DFT results

* monoclinic GaAl3As2PBi in Cm, monoclinic: PET-OMAD-S (machine-learned potential) transverse speed of sound in a polycrystal 2.554 km/s, elastic Debye temperature 293.2 K
* trigonal CsRbZn2P2 (11-20) surface in P-3m1, trigonal, 4.1 Å thick film: HISS electron affinity 1.2 eV
* Mg5In2Sn2, (001) surface slab, thickness: approx. 12 Å, indexing: ordered cell, substitution: Cd for outermost In: DFT (PBEsol) mean distance to the nearest neighbour 3.004 Å, height between the outermost atoms 10.50 Å, distance from a replaced site to the nearest atom of the rest of the film 2.950 Å
* rhombohedral YSc4Al3N8 in R3m, rhombohedral, As substitutional on N (site 7 of 8), doped with 12.5% arsenic: r2SCAN meta-GGA lattice constant a 3.137 Å, lattice constant c 65.17 Å, mean distance from the doped site to its 6 nearest neighbours 2.723 Å, change in volume per atom 9.121 %
* PdCoO2 delafossite, Rh substitutional on Pd, doped with 14.3% rhodium: r2SCAN+SOC density of states within about 0.4 eV of the Fermi level 0.198 states/eV per atom
* orthorhombic CrSi2 in Fddd, orthorhombic, neutral Si on the Cr site, 36-atom supercell: r2SCAN meta-GGA mean outward shift of the defect site's first shell of neighbours 0.021 Å, largest shift of a host atom 0.061 Å
* MnFe5Sn2 in Amm2: DFT (PBEsol) formation energy 0.0 eV per atom
* monoclinic Hf2In in P21/m, monoclinic: HSE06 hybrid DFT density of states within about 0.4 eV of the Fermi level 0.550 states/eV per atom
* trigonal ordered InP0.5Sb0.5 in P3m1, trigonal: r2SCAN meta-GGA density of states within about 0.4 eV of the Fermi level 0.051 states/eV per atom
* Ba2PdGe, (11-20) surface slab, thickness: approx. 9 Å, indexing: ordered cell, substitution: Au for outermost Pd: r2SCAN meta-GGA work function 2.7 eV
* orthorhombic Ca2Ga2O5 in Ima2, orthorhombic, Cu substitutional on Ca, 1 in every 8 substituted: DFT (PBEsol) net spin moment of the cell 1 μB, largest spin moment on one atom 0.582 μB
* rhombohedral GaAl6P4As3 in R3m, rhombohedral, neutral As vacancy (site 2 of 3), 42-atom supercell: M08-SO computed widest gap near the Fermi level 1.350 eV, computed gap between filled and empty levels 0.000 eV, largest spin moment on one atom 0.078 μB
* cubic CoHfF6 in Fm-3m, cubic, neutral Co vacancy, 32-atom simulation cell, with respect to the elemental phases: DFT (PBEsol) formation energy 3.4 eV
* Ba2CuGe2O7 in P-421m: SOGGA largest spin moment on one atom 0.607 μB
* Mg4Au2In in R-3m, (10-11) surface, 7.9 Å film: r2SCAN+SOC computed band gap 0.0 eV
* Hf3Se2, neutral Hf vacancy (10-fold site) in a sheet, hafnium-rich, 20 atoms/cell: N12 formation energy 4.0 eV